Computed values

## rutile stannic oxide [P4_2/mnm], As atom occupying an O lattice site, charge state +3, off-site As (interstitial–vacancy-like), free-carrier scattering neglected, defect concentration 1×10²⁰ cm⁻³
r2SCAN + T-matrix and Boltzmann transport results
remark: this method missed its lab check on dopants that give free carriers; the defect's scattering is probably a little low
mean inverse phonon lifetime at 1.5 THz from defect-induced force-constant changes alone: 13 ns⁻¹
mean inverse phonon lifetime at 2 THz from defect-induced force-constant changes alone: 140 ns⁻¹
mean inverse phonon lifetime at 3 THz from defect-induced force-constant changes alone: 190 ns⁻¹
mean inverse phonon lifetime at 4 THz from defect-induced force-constant changes alone: 160 ns⁻¹
mean inverse phonon lifetime at 6 THz from defect-induced force-constant changes alone: 170 ns⁻¹
mean inverse phonon lifetime at 8 THz from defect-induced force-constant changes alone: 180 ns⁻¹

## wurtzite AlN [P63mc], Pd on Al's site, charge -3, no free-carrier scattering, 1e20 defects/cm³
HSE06 (partly with r2SCAN force constants) + T-matrix and Boltzmann transport results
remark: the same calculation in r2SCAN missed its lab check on dopants that give free carriers; the defect's scattering is probably a little low; from a small supercell, whose images affect the defect strongly; rough, as an atom is too loosely held to be harmonic
mean inverse phonon lifetime at 2 THz from defect-induced force-constant changes alone: 1.7 ns⁻¹
mean inverse phonon lifetime at 3 THz from defect-induced force-constant changes alone: 87 ns⁻¹
mean inverse phonon lifetime at 4 THz from defect-induced force-constant changes alone: 18 ns⁻¹
mean inverse phonon lifetime at 6 THz from defect-induced force-constant changes alone: 190 ns⁻¹
mean inverse phonon lifetime at 8 THz from defect-induced force-constant changes alone: 190 ns⁻¹
mean inverse phonon lifetime at 12 THz from defect-induced force-constant changes alone: 180 ns⁻¹

## β-gallia [C2/m], Mn atom occupying a Ga lattice site, octahedral Ga site, neutral charge state with 4 unpaired electrons, defect concentration 1×10²⁰ cm⁻³
HSE06 (partly with r2SCAN force constants) + T-matrix and Boltzmann transport results
remark: the same calculation in r2SCAN missed its lab check; leaves out scattering by the defect's spin or reorientation; the longest shear waves are probably too slow
mean inverse phonon lifetime at 1 THz from defect-induced force-constant changes alone: 0.30 ns⁻¹

## c-boron nitride, Zr atom occupying a B lattice site, charge state q = 0, spin S = 1/2, defect density 1×10²⁰ cm⁻³
r2SCAN + T-matrix and Boltzmann transport results
remark: this method missed its lab check; leaves out scattering by the defect's spin or reorientation; the force constants are rough
mean inverse phonon lifetime at 3 THz from defect-induced force-constant changes alone: 2.3 ns⁻¹
mean inverse phonon lifetime at 4 THz from defect-induced force-constant changes alone: 10 ns⁻¹
mean inverse phonon lifetime at 6 THz from defect-induced force-constant changes alone: 250 ns⁻¹
mean inverse phonon lifetime at 8 THz from defect-induced force-constant changes alone: 520 ns⁻¹
mean inverse phonon lifetime at 12 THz from defect-induced force-constant changes alone: 200 ns⁻¹
mean inverse phonon lifetime at 16 THz from defect-induced force-constant changes alone: 160 ns⁻¹

## IGZO (ZnInGaO4) [R3m], Gd atom occupying an In lattice site, ordered cell, neutral defect density 1e20 cm⁻³
HSE06 (partly with r2SCAN force constants) + T-matrix and Boltzmann transport results
remark: the same calculation in r2SCAN missed its lab check; the real, disordered material conducts heat much less well
mean inverse phonon lifetime at 0.5 THz from defect-induced force-constant changes alone: 0.0020 ns⁻¹
mean inverse phonon lifetime at 1 THz from defect-induced force-constant changes alone: 0.030 ns⁻¹
mean inverse phonon lifetime at 1.5 THz from defect-induced force-constant changes alone: 0.15 ns⁻¹
mean inverse phonon lifetime at 2 THz from defect-induced force-constant changes alone: 0.79 ns⁻¹
mean inverse phonon lifetime at 3 THz from defect-induced force-constant changes alone: 18 ns⁻¹
mean inverse phonon lifetime at 4 THz from defect-induced force-constant changes alone: 18 ns⁻¹

## aluminium antimonide (AlSb), O interstitial, neutral defects at 1e20 cm⁻³
r2SCAN + T-matrix and Boltzmann transport results
remark: this method missed its lab check; rough, as an atom is too loosely held to be harmonic
mean inverse phonon lifetime at 0.5 THz from defect-induced force-constant changes alone: 0.021 ns⁻¹
mean inverse phonon lifetime at 1 THz from defect-induced force-constant changes alone: 71 ns⁻¹
mean inverse phonon lifetime at 1.5 THz from defect-induced force-constant changes alone: 47 ns⁻¹
mean inverse phonon lifetime at 2 THz from defect-induced force-constant changes alone: 44 ns⁻¹
mean inverse phonon lifetime at 3 THz from defect-induced force-constant changes alone: 33 ns⁻¹

## c-boron monophosphide, Ti interstitial, charge state +1, 3 unpaired electrons, free-carrier scattering neglected, defect concentration 1 × 10²⁰ cm⁻³
r2SCAN + T-matrix and Boltzmann transport results
remark: this method missed its lab check on dopants that give free carriers; leaves out scattering by the defect's spin or reorientation
mean inverse phonon lifetime at 1.5 THz from defect-induced force-constant changes alone: 0.043 ns⁻¹
mean inverse phonon lifetime at 2 THz from defect-induced force-constant changes alone: 0.14 ns⁻¹
mean inverse phonon lifetime at 3 THz from defect-induced force-constant changes alone: 0.75 ns⁻¹
mean inverse phonon lifetime at 4 THz from defect-induced force-constant changes alone: 2.6 ns⁻¹
mean inverse phonon lifetime at 6 THz from defect-induced force-constant changes alone: 22 ns⁻¹
mean inverse phonon lifetime at 8 THz from defect-induced force-constant changes alone: 150 ns⁻¹

## diamond cubic Si [Fd-3m], Ir on Si's site, charge -1, no free-carrier scattering, 1e20 defects/cm³
r2SCAN + T-matrix and Boltzmann transport results
remark: this method missed its lab check on dopants that give free carriers; rough, as its electronic state depends on the k-points
mean inverse phonon lifetime at 1 THz from defect-induced force-constant changes alone: 5.8 ns⁻¹
mean inverse phonon lifetime at 1.5 THz from defect-induced force-constant changes alone: 100 ns⁻¹
mean inverse phonon lifetime at 2 THz from defect-induced force-constant changes alone: 720 ns⁻¹
mean inverse phonon lifetime at 3 THz from defect-induced force-constant changes alone: 75 ns⁻¹
mean inverse phonon lifetime at 4 THz from defect-induced force-constant changes alone: 90 ns⁻¹
mean inverse phonon lifetime at 6 THz from defect-induced force-constant changes alone: 85 ns⁻¹

## m-hafnium dioxide, Er atom occupying a Hf lattice site, -1 charge state, 1 × 10²⁰ defects per cm³, excluding phonon scattering by free carriers
r2SCAN + T-matrix and Boltzmann transport results
remark: this method missed its lab check on dopants that give free carriers; the defect's scattering is probably a little low; the host's anharmonic force constants fit less well than usual
mean inverse phonon lifetime at 1.5 THz from defect-induced force-constant changes alone: 0.46 ns⁻¹
mean inverse phonon lifetime at 2 THz from defect-induced force-constant changes alone: 1.4 ns⁻¹
mean inverse phonon lifetime at 3 THz from defect-induced force-constant changes alone: 6.9 ns⁻¹
mean inverse phonon lifetime at 4 THz from defect-induced force-constant changes alone: 15 ns⁻¹
mean inverse phonon lifetime at 6 THz from defect-induced force-constant changes alone: 23 ns⁻¹
mean inverse phonon lifetime at 8 THz from defect-induced force-constant changes alone: 47 ns⁻¹

## bixbyite indium sesquioxide, Be atom occupying an In lattice site, Be displaced from the C2 In site on relaxation, q = +3, without phonon-carrier scattering, 1×10²⁰ defects/cm³
PBEsol (partly with r2SCAN force constants) + T-matrix and Boltzmann transport results
remark: the same calculation in r2SCAN missed its lab check on dopants that give free carriers; the defect's scattering is probably a little low
mean inverse phonon lifetime at 0.5 THz from defect-induced force-constant changes alone: 0.16 ns⁻¹
mean inverse phonon lifetime at 1 THz from defect-induced force-constant changes alone: 2.6 ns⁻¹
mean inverse phonon lifetime at 1.5 THz from defect-induced force-constant changes alone: 14 ns⁻¹
mean inverse phonon lifetime at 2 THz from defect-induced force-constant changes alone: 65 ns⁻¹
mean inverse phonon lifetime at 3 THz from defect-induced force-constant changes alone: 140 ns⁻¹
mean inverse phonon lifetime at 4 THz from defect-induced force-constant changes alone: 130 ns⁻¹

## zinc(II) selenide (ZnSe), Sb atom occupying a Se lattice site, -1 charge state, 1 × 10²⁰ defects per cm³, excluding phonon scattering by free carriers
PBEsol (partly with r2SCAN force constants) + T-matrix and Boltzmann transport results
remark: the same calculation in r2SCAN missed its lab check on dopants that give free carriers; the defect's scattering is probably a little low; the change in the bonds probably reaches beyond the atoms calculated
mean inverse phonon lifetime at 0.5 THz from defect-induced force-constant changes alone: 0.015 ns⁻¹
mean inverse phonon lifetime at 1 THz from defect-induced force-constant changes alone: 0.36 ns⁻¹
mean inverse phonon lifetime at 1.5 THz from defect-induced force-constant changes alone: 9.1 ns⁻¹
mean inverse phonon lifetime at 2 THz from defect-induced force-constant changes alone: 37 ns⁻¹
mean inverse phonon lifetime at 3 THz from defect-induced force-constant changes alone: 16 ns⁻¹

## 3C-carborundum [F-43m], Cu atom occupying a C lattice site, charge state 0, 3 unpaired spins, defect concentration 1e20 cm⁻³
PBEsol (partly with r2SCAN force constants) + T-matrix and Boltzmann transport results
remark: the same calculation in r2SCAN missed its lab check; leaves out scattering by the defect's spin or reorientation; from a small supercell, whose images affect the defect strongly
mean inverse phonon lifetime at 2 THz from defect-induced force-constant changes alone: 0.33 ns⁻¹
mean inverse phonon lifetime at 3 THz from defect-induced force-constant changes alone: 2.1 ns⁻¹
mean inverse phonon lifetime at 4 THz from defect-induced force-constant changes alone: 12 ns⁻¹
mean inverse phonon lifetime at 6 THz from defect-induced force-constant changes alone: 210 ns⁻¹
mean inverse phonon lifetime at 8 THz from defect-induced force-constant changes alone: 140 ns⁻¹
mean inverse phonon lifetime at 12 THz from defect-induced force-constant changes alone: 110 ns⁻¹